Simulation summary

crystal, system, method, remark, result
Si, "N–O defect pair (N_Si–O_i), charge 0, C1 symmetry, local vibrational mode: the highest of 4, an asymmetric Si-O-Si stretch", HSE06 at r2SCAN's lattice, -, "ω_harm (64-site cell, 1 k-point) 1094 1/cm"
(101) surface of α-cristobalite SiO2 with 4.9 Q³ silanols/nm², "band of the antisymmetric Mo-Cl stretch of Cl bonded to Mo (the higher in wavenumber of 2 such; one mode per cell) at the reacting site before the step O-MoCl4* + H2O + H2O → O-MoCl3(OH)* + HCl + H2O (earlier: MoCl5 binds at O-H and loses Cl as HCl), simulation cell of 1.6 nm²", GGA-PBEsol, such values missed their lab check in r2SCAN+rVV10, ω_harm 435 1/cm